Simulation summary

When the elementary step Al(hfac)(CH3)2* → Al(CH3)2* + hfac* on a Rh(100) slab (hfac: hexafluoroacetylacetonate) is calculated with RPBE//rev-vdW-DF2 (remark: this method puts whole depositions too far uphill), the surface reaction energy ΔE, each adsorbate in its own cell is 0.34 eV.